Computed values

Compound & Symmetry & Case & Method & Remark & Surface energy [J/m2] & expt. \\
\hline
Ti$_{2}$NbIn intermetallic & #123 & (110) facet, 4.7 Å film & MS1 & doubtful: it includes the strain energy of another functional's geometry & 1.83 & - \\
thallium metaperiodate (TlIO$_{4}$) & #88 & (100) facet, 8.8 Å film & LDA & doubtful: it includes the strain energy of another functional's geometry & 0.40 & - \\
zinc vanadium oxide ZnVO$_{3}$ & #62 & (100) facet, 5.1 Å film & r2SCAN & - & 1.03 & - \\
wurtzite cadmium monoxide(11$\bar{2}$0) surface & - & 9.1 Å film & PBEsol+D3 & - & 1.20 & CdO (Fm-3m): mean surface energy 0.5 J/m² (rough surface enthalpy from heat of dissolution of powder, heat of solution calorimetry) \\
Pb$_{3}$S$_{2}$I$_{2}$(001) surface & #12 & 16.2 Å film & HISS+SOC & doubtful: it includes the strain energy of another functional's geometry & 0.04 & - \\
calcium palladium arsenide CaPdAs$_{2}$ & #63 & (001) facet, 4.6 Å film & PBEsol & - & 0.64 & - \\
ScTiIrNi intermetallic & #216 & (110) facet, 8.8 Å film & rMS-RPBEl & doubtful: it includes the strain energy of another functional's geometry & 1.47 & - \\
Hägg carbide (Fe$_{5}$C$_{2}$) & - & (001) facet, 9.7 Å film & MACE-MPA-0 (machine-learned potential) & - & 2.69 & - \\
ordered Ta$_{0.75}$Nb$_{0.25}$P(100) surface & #44 & 6.6 Å film & HSE06 & doubtful: it includes the strain energy of another functional's geometry & 2.71 & - \\
YCuSTe(100) surface & #14 & 12.4 Å film & MACE-MPA-0 (machine-learned potential) & - & 0.63 & - \\
barium iridium oxide Ba$_{2}$IrO$_{4}$ & #139 & (001) facet, 13.2 Å film & PBEsol & - & 0.45 & - \\
hexagonal rhodium monoboride(10$\bar{1}$0) surface & - & 8.7 Å film & PET-OMAD-S (machine-learned potential) & - & 2.69 & - \\
La$_{2}$NiAgZn intermetallic & #11 & (001) facet, 20.7 Å film & WC & doubtful: it includes the strain energy of another functional's geometry & 0.98 & - \\
L12 Pt$_{3}$Sn(311) surface & - & 3.6 Å film & r2SCAN & - & 1.54 & - \\
MnRu$_{3}$ intermetallic & #59 & (001) facet, 9.2 Å film & PET-OMat-S (machine-learned potential) & - & 2.61 & - \\
cesium strontium bismuth bromide CsSrBiBr$_{6}$ & #149 & (11$\bar{2}$0) facet, 7.6 Å film & PET-OMAD-S+D3(BJ) (machine-learned potential) & - & 0.22 & - \\
stannous sulfide (SnS) & #19 & (010) facet, 14.8 Å film & HISS & doubtful: it includes the strain energy of another functional's geometry & 0.30 & - \\
Ti$_{2}$Ga intermetallic & #63 & (001) facet, 11.3 Å film & r2SCAN & - & 1.97 & - \\
platinum telluride PtTe$_{5}$ & #10 & (100) facet, 15.3 Å film & LDA & doubtful: it includes the strain energy of another functional's geometry & 0.42 & - \\
Sc4Ru3Fe & I4/mmm & (100) surface, 6.7 Å film & HSE06 & doubtful: it includes the strain energy of another functional's geometry & 1.98 & - \\
RbHgBiBr6 & P312 & (11-20) surface, 14.6 Å film & r²SCAN+SOC & doubtful: it includes the strain energy of another functional's geometry & 0.06 & - \\
VW intermetallic & #65 & (100) facet, 4.6 Å film & PBEsol & - & 3.83 & - \\
WPd$_{12}$ intermetallic & #204 & (001) facet, 11.0 Å film & r2SCAN & - & 1.83 & - \\
YScCu & P4/nmm & (101) surface, 11.1 Å film & r²SCAN+SOC & doubtful: it includes the strain energy of another functional's geometry & 1.31 & - \\